Calculated properties

formula; space group; system; functional; remark; result
Σ3 (112)[1-10] symmetric tilt grain boundary in diamond-cubic Si; -; -; DFT (PBEsol); "not checked against measurements; a lower structure may exist"; work of separation 2.73 J/m²
GaAs:C (F-43m, N_C = 8.1×10²⁰ cm⁻³, 3.7% of As sites); -; periodic charge-neutral doping, pristine r2SCAN lattice constants, SOC not included; HSE06 on r²SCAN geometries; not checked against measurements; "energy of the conduction valley at L relative to the band edge (undoped host) 0.405 eV; change on doping in the energy of the conduction valley at L relative to the band edge 0.169 eV"
thermal ALD of Mo on Mo(110) from MoOCl3, then N2H4; -; doses: 10 Pa for 2 s then 100 Pa for 10 s, with 5 s purges; a mean-field microkinetic model on rev-vdW-DF2 (worse than guessing on published processes); "this model missed its lab check; saturation is unsure, as dense layers rebuild the surface; no growth of Mo, with solid MoN favoured; that may be false, as this functional puts deposition too far uphill"; "net Mo growth per cycle (200 °C) 0.0060 atoms/nm²; net Mo growth per cycle (300 °C) 0.14 atoms/nm²"
a stack of SiO2 on 3C-SiC(001); -; interface 1; hybrid DFT (HSE06); "one small model of the interface; this method missed its lab check"; "valence band offset (VBM of 3C-SiC less that of amorphous SiO2) 2.13 eV; conduction band offset (CBM of amorphous SiO2 less that of 3C-SiC) 3.12 eV"
NiAl; Pm-3m; interstitial O; DFT (r2SCAN); not checked against measurements; "formation energy relative to that of O's most stable site (extreme Ni-rich limit, where a native defect costs no energy) 0.44 eV; formation energy relative to that of O's most stable site (extreme Al-rich limit, where a native defect costs no energy) 1.47 eV; formation energy relative to that of O's most stable site (chemical potentials midway between their two extremes) 0.95 eV"
amorphous oxide with a metal composition of In:Ga:Zn = 1:3:2; -; O atom (bonded to 1 In and 2 Ga at 1.93 to 2.10 Å), melt-quench model no. 1, without defects; HSE06 on r²SCAN geometries; "such values missed their lab check; a learned potential made the glass"; quadrupole coupling C_Q of ¹⁷O 4.58 MHz
pseudomorphic W on Pt(100); -; -; DFT (PBEsol); the same calculation in r2SCAN+rVV10 missed its lab check on wetting; "energy per atom to add monolayer 1 from the unstrained bulk metal (negative if it wets) 0.63 eV; energy per atom to add monolayer 2 from the unstrained bulk metal 0.01 eV; energy per atom to add monolayer 3 from the unstrained bulk metal 0.52 eV; change in surface energy from the first monolayer, against the bulk metal 1.32 J/m²; binding energy per atom of the first monolayer against free atoms (positive if bound) 8.51 eV; energy per atom to bury the first monolayer under the substrate's top layer -1.78 eV"
gas-phase reaction Zn(tBu)Cl → ZnHCl + Me2C=CH2; -; -; CCSD(T)//PBE0-D3(BJ); not checked against measurements; activation enthalpy at 298 K (one step) 219.5 kJ/mol
4H-SiC; P63mc; N on C's site next to interstitial O, 4H polytype, charge +1, Cs symmetry, local vibrational mode: the 2nd highest of 2, in a phonon gap; HSE06 at r²SCAN's lattice; its lab check passed, but had no case like this; harmonic wavenumber 725 cm-1
gas-phase dissociative electron attachment e⁻ + SiMe2(NEtMe) → SiMe2 + NEtMe⁻; -; -; ωB97M-V//ωB97X-D3(BJ); not checked against measurements; thermochemical threshold energy at 0 K 2.17 eV
the reaction Ti(N(CH3)2)3Cp(NH)* → Ti(N(CH3)2)2Cp(NH)* + N(CH3)2* on N/Ti-terminated TiN(100); -; -; r²SCAN+rVV10//rev-vdW-DF2; the same calculation in rev-vdW-DF2 missed its lab check; activation barrier from the adsorbed reactant 0.03 eV
3C-SiC:N (F-43m, 1.56% of C sites, [N] = 7.6×10²⁰ cm⁻³); -; periodic charge-neutral doping, pristine r2SCAN lattice constants, SOC not included; HSE06 on r²SCAN geometries; not checked against measurements; "shift of the valence band edge on doping (aligned at the host's cores) -0.029 eV; spectral weight kept by the valence band edge 97 %; share of the valence band edge on N 0.4 %; shift of the conduction band edge on doping (aligned at the host's cores) -0.067 eV; spectral weight kept by the conduction band edge 99 %; share of the conduction band edge on N 0.9 %"